HSE06 hybrid DFT gives ZnCo16Ge7O32 (Cm) a highest magnetic moment on any atom of 2.99 μB, a saturation magnetization of 1.01 T and a lowest energy among non-FM spin configurations, referenced to FM of 2 meV per magnetic atom.
DFT (PBEsol) gives Ti2Sn (P6_3/mmc) a volumetric mass density of 6.71 g cm⁻³, an E_hull (compound itself excluded from the hull) of 10 meV atom⁻¹ and an electronic DOS g(E_F) of 0.32 per eV per atom.
r2SCAN meta-GGA predicts that the (101) face of ZrRh (Cmcm) has a specific surface energy of 1.79 J m⁻².
r2SCAN meta-GGA gives the (01-12) face of Ca7SnTa12O38 (R3) a specific surface energy of 0.93 J m⁻².